We ran rev-vdW-DF2//r²SCAN+rVV10 on the reaction WCl5 → WCl4* + Cl* at a full inhibitor layer of butanethiol (bound by BuSH → C4H9* + S* + ½ H2; 2.7 per nm²) on clean (110) facet of W (surface cell area 1.48 nm²) (remark: not checked against measurements; the inhibitors move aside, over an unknown barrier) and found that its reaction energy to the adsorbed products, relative to the separated reactants is -2.42 eV.

We ran r²SCAN+rVV10 on Sc/F co-substituted polar orthorhombic ZrO2, Sc at 6.25% of the cation sublattice and F at 3.12% of the anion sublattice (no applied stress, one quasirandom Zr30Sc2O62F2 supercell, single-domain homogeneous reversal, Pbcm-mediated, O crossing from one side of the cation planes to the other) (remark: not checked against measurements) and found that its transition-state energy for polarization switching, relative to the initial polar state is 123.4 meV per formula unit, its energy of the polarization-reversed state with respect to the starting state, for a fixed dopant arrangement is 0.0 meV per formula unit and its spontaneous polarisation along c, taken as half the switched charge is 64.7 μC cm⁻².

We ran HSE06 hybrid DFT on Mo on Al's site in CuAu-ordered GaAlAs2 (P-4m2) (an ordered alloy) and found that its highest stable charge state is 1 e and its lowest stable charge state is -1 e.

When wurtzite Zn0.67Mg0.33O with Sc on 4.17% of the cation sites and compensating vacancies on 2.08% of the cation sites (stress-free, one quasi-random Zn29Mg16Sc2O48 cell) is calculated with r²SCAN+rVV10, the mass per unit volume is 4.629 g/cm^3, the effective polar phonon frequency perpendicular to the c axis is 445 1/cm and the effective IR-active phonon frequency for E ∥ c is 352 1/cm.

We ran r²SCAN+rVV10 on the etch step (*N)SiF3 + COF2(g) → *N(COF) + SiF4(g) (COF2 breaking the last Si-N back bond; once the site has reacted with 2 HF) on F/NH-terminated a-Si3N4 (4.3 F/nm², 4.3 NH/nm²) (Si site, reactant r(Si-F) = 1.57, 1.58, 1.58 Å and r(Si-N) = 1.67 Å, rupture of the 1.67 Å bond, A_cell = 1.16 nm²) (remark: its edge-sharing tetrahedra may be unusually reactive; one patch of a glass that a learned potential made; one site of one small amorphous model; the surface is metastable, as it has a lower form) and found that its slab HOMO energy vs. vacuum after reaction, with any gas-phase product removed is -6.70 eV, its slab LUMO energy vs. vacuum after reaction, with any gas-phase product removed is -2.43 eV and its Δμ per cell along the outward normal (final minus initial surface, any gaseous product removed) is -0.32 e Å.

When the gas-phase ion-pair formation e⁻ + GeMe(OMe)2 → GeMe(OMe)⁺ + OCH3⁻ + e⁻ is calculated with r²SCAN-D4//ωB97X-D3(BJ) (remark: not checked against measurements), the thermochemical threshold E_th(0 K) is 8.82 eV.

We ran r2SCAN meta-GGA on an O atom (bonded to 2 In and 1 Ga; 3.98 Å from the defect) at interstitial H (charge +1; as a hydroxyl; nearest metals Ga at 2.5 Å, Ga at 2.6 Å, In at 2.7 Å, In at 3.0 Å and In at 3.0 Å) in amorphous ternary oxide containing indium and gallium in a mole ratio of 1 to 1 (remark: such values missed their lab check; a learned potential made the glass) and found that its ¹⁷O NMR quadrupolar coupling parameter C_Q is 4.71 MHz and its quadrupolar asymmetry parameter η_Q is 0.41.

We ran B2GP-PLYP-D3(BJ)//ωB97X-D3(BJ) on gaseous MoOCl(OtBu)⁻ (doublet, anion of: (tert-butoxo)chlorooxomolybdenum) and found that its change in electronic energy from doublet to quartet is 0.39 eV.

We ran transition-state theory on optB88-vdW//r²SCAN+rVV10 on the reaction MoO2Cl2 → MoOCl2* + O* at a full inhibitor layer of phenol (bound by phenol → C6H5O* + ½ H2; 2.6 per nm²) on clean (110) facet of Mo (in-plane cell area 1.54 nm², pressure of the gas 10 Pa) (remark: not checked against measurements; from a constrained structure, not a true saddle; the product can fall back, so it assumes a further step that takes 1 s; with estimated vibrations) and found that its log10 of the site-normalised net rate (s⁻¹) at 250 °C, parallel reactions not considered is -2.2, its log10 of the site-normalised net rate (s⁻¹) at 400 °C, parallel reactions not considered is -4.9 and its log10 of the site-normalised net rate (s⁻¹) at 550 °C, parallel reactions not considered is -6.6.

When the reaction cyclo[CCCH2CCHCHCHCH]* → CH2CCHCHCHCHCC* on Si-terminated PtSi(011) (axes b < a < c) is calculated with optB88-vdW//rev-vdW-DF2 (remark: not checked against measurements), the reaction energy relative to isolated adsorbed species, without coadsorbate interactions is -0.41 eV.

We ran RPBE//rev-vdW-DF2 on the reaction OH* → H* + O* on Ru(10-11) and found that its forward activation barrier from the adsorbed reactant is 0.74 eV.

When Os(Zr) in monoclinic ZrO2 (spin state with total moment 2 μB for defect charge +2 and 3 μB for defect charge +1) is calculated with DD-r²SCAN (remark: a lower electronic state was found; the host also self-traps holes; such values missed their lab check), the vertical transition energy for radiative hole capture, initial charge state +1 is 0.37 eV and the E_abs for hole photoemission to the valence band from q = +2 (vertical) is 3.41 eV.